Cu3GaV4O14 in P1 was studied in r²SCAN+U, where its second-order elastic constant C24 equals -10.4 GPa, its second-order elastic constant C25 equals 0.9 GPa, its second-order elastic constant C26 equals -24.2 GPa, its second-order elastic constant C34 equals -23.1 GPa, its second-order elastic constant C35 equals -17.6 GPa and its second-order elastic constant C36 equals -21.8 GPa. Within r²SCAN, Pd5Ga3 in Pbam is found to have a second-order elastic constant C44 of 43.1 GPa, a second-order elastic constant C55 of 48.2 GPa and a second-order elastic constant C66 of 24.6 GPa. Within r²SCAN+rVV10, C13H8BrClFNO in P-1 is found to have a second-order elastic constant C11 of 17.9 GPa, a second-order elastic constant C12 of 5.7 GPa, a second-order elastic constant C13 of 13.1 GPa, a second-order elastic constant C22 of 26.6 GPa, a second-order elastic constant C23 of 6.0 GPa and a second-order elastic constant C33 of 17.7 GPa. MgTiIrGa in F-43m was studied in r²SCAN, where its second-order elastic constant C11 equals 173 GPa, its second-order elastic constant C12 equals 135 GPa and its second-order elastic constant C44 equals 86.1 GPa. InMoO4 in C2/c was studied in r²SCAN+U, where its second-order elastic constant C46 equals -13.2 GPa. Within r²SCAN+U, orthorhombic LiVO(PO4) is found to have a second-order elastic constant C44 of 74.2 GPa, a second-order elastic constant C55 of 76.6 GPa and a second-order elastic constant C66 of 50.4 GPa. Rb2NbCl6 in I4/mmm was studied in r²SCAN+rVV10, where its second-order elastic constant C11 equals 29.6 GPa, its second-order elastic constant C12 equals 10.1 GPa, its second-order elastic constant C13 equals 15.9 GPa, its second-order elastic constant C33 equals 26.0 GPa, its second-order elastic constant C44 equals 9.3 GPa and its second-order elastic constant C66 equals 9.7 GPa. Within r²SCAN, NaInCr2O8·2H2O in C2/m is found to have a second-order elastic constant C11 of 50.8 GPa, a second-order elastic constant C12 of 17.6 GPa, a second-order elastic constant C13 of 33.3 GPa, a second-order elastic constant C22 of 114 GPa, a second-order elastic constant C23 of 40.1 GPa and a second-order elastic constant C33 of 105 GPa. Zn2WO4 in C2/c was studied in r²SCAN+U, where its second-order elastic constant C11 equals 147 GPa, its second-order elastic constant C12 equals 49.5 GPa, its second-order elastic constant C13 equals 92.6 GPa, its second-order elastic constant C22 equals 106 GPa, its second-order elastic constant C23 equals 77.0 GPa and its second-order elastic constant C33 equals 231 GPa. Within r²SCAN, Ti2Nb3Mo2 in C2/m is found to have a second-order elastic constant C44 of 29.2 GPa, a second-order elastic constant C55 of 46.1 GPa, a second-order elastic constant C66 of 58.9 GPa, a second-order elastic constant C15 of -20.1 GPa, a second-order elastic constant C25 of -9.5 GPa and a second-order elastic constant C35 of 8.8 GPa. Within r²SCAN+rVV10, C16H14FeN6S4 in P-1 is found to have a second-order elastic constant C44 of 10.4 GPa, a second-order elastic constant C55 of 7.8 GPa, a second-order elastic constant C66 of 12.0 GPa, a second-order elastic constant C14 of -0.3 GPa, a second-order elastic constant C15 of -0.4 GPa and a second-order elastic constant C16 of -3.8 GPa. Within r²SCAN+rVV10, HgCdTeS in R3m is found to have a second-order elastic constant C11 of 74.0 GPa, a second-order elastic constant C12 of 40.1 GPa, a second-order elastic constant C13 of 36.1 GPa, a second-order elastic constant C33 of 77.7 GPa, a second-order elastic constant C44 of 10.8 GPa and a second-order elastic constant C14 of -6.5 GPa. Within r²SCAN+U, Ca2ZrWO6 in P2_1/c is found to have a second-order elastic constant C46 of 1.9 GPa. Within r²SCAN, Sr3Au2Sn3 in Cmcm is found to have a second-order elastic constant C11 of 102 GPa, a second-order elastic constant C12 of 31.0 GPa, a second-order elastic constant C13 of 36.6 GPa, a second-order elastic constant C22 of 85.7 GPa, a second-order elastic constant C23 of 26.6 GPa and a second-order elastic constant C33 of 82.0 GPa. Within r²SCAN+rVV10, SrHPO3·H2O in P2_1/c is found to have a second-order elastic constant C44 of 16.4 GPa, a second-order elastic constant C55 of 26.8 GPa, a second-order elastic constant C66 of 3.3 GPa, a second-order elastic constant C15 of 2.5 GPa, a second-order elastic constant C25 of -9.7 GPa and a second-order elastic constant C35 of 5.7 GPa. NiTi2Te4 in C2/m was studied in r²SCAN, where its second-order elastic constant C46 equals 8.4 GPa. NiAu2(CN)8·8H2O in P-1 was studied in r²SCAN+rVV10, where its second-order elastic constant C11 equals 21.8 GPa, its second-order elastic constant C12 equals 13.8 GPa, its second-order elastic constant C13 equals 18.3 GPa, its second-order elastic constant C22 equals 26.9 GPa, its second-order elastic constant C23 equals 17.9 GPa and its second-order elastic constant C33 equals 79.2 GPa. Zr5Pd in P4/mmm was studied in r²SCAN, where its second-order elastic constant C11 equals 168 GPa, its second-order elastic constant C12 equals 61.6 GPa, its second-order elastic constant C13 equals 93.7 GPa, its second-order elastic constant C33 equals 109 GPa, its second-order elastic constant C44 equals 59.8 GPa and its second-order elastic constant C66 equals 31.2 GPa. perovskite BaHfS3 was studied in r²SCAN, where its second-order elastic constant C11 equals 65.0 GPa, its second-order elastic constant C12 equals 34.3 GPa, its second-order elastic constant C13 equals 46.4 GPa, its second-order elastic constant C22 equals 125 GPa, its second-order elastic constant C23 equals 29.5 GPa and its second-order elastic constant C33 equals 95.4 GPa. Within r²SCAN+rVV10, C8H8Br4 in P2_1/c is found to have a second-order elastic constant C11 of 26.5 GPa, a second-order elastic constant C12 of 8.9 GPa, a second-order elastic constant C13 of 4.7 GPa, a second-order elastic constant C22 of 19.7 GPa, a second-order elastic constant C23 of 9.5 GPa and a second-order elastic constant C33 of 22.5 GPa. Within r²SCAN+U, Ca2CoHfO6 in P21/c is found to have a second-order elastic constant C44 of 103 GPa, a second-order elastic constant C55 of 88.8 GPa, a second-order elastic constant C66 of 102 GPa, a second-order elastic constant C15 of -1.1 GPa, a second-order elastic constant C25 of 4.1 GPa and a second-order elastic constant C35 of -2.7 GPa. Within r²SCAN, CaYZn2Al2 in P-3m1 is found to have a second-order elastic constant C11 of 149 GPa, a second-order elastic constant C12 of 18.8 GPa, a second-order elastic constant C13 of 31.6 GPa, a second-order elastic constant C33 of 70.1 GPa, a second-order elastic constant C44 of 38.7 GPa and a second-order elastic constant C14 of 3.3 GPa. Within r²SCAN+rVV10, Ga3AsSe3 in Cm is found to have a second-order elastic constant C44 of 34.8 GPa, a second-order elastic constant C55 of 24.8 GPa, a second-order elastic constant C66 of 19.0 GPa, a second-order elastic constant C15 of -1.7 GPa, a second-order elastic constant C25 of 4.7 GPa and a second-order elastic constant C35 of -12.4 GPa. Within r²SCAN+rVV10, C5H4NI in Fdd2 is found to have a second-order elastic constant C11 of 15.7 GPa, a second-order elastic constant C12 of 7.9 GPa, a second-order elastic constant C13 of 5.5 GPa, a second-order elastic constant C22 of 10.9 GPa, a second-order elastic constant C23 of 8.0 GPa and a second-order elastic constant C33 of 64.4 GPa.